Computed values

Crystal	Space group	System	Theory	Average electron effective mass [m0]
alpha-tellurium dioxide	P41212	biaxially strained by +3% in the (100) plane	DFT-PBEsol	0.90
HgZn3S2Se2	Amm2	+1% biaxial strain in the (010) plane	WC	0.08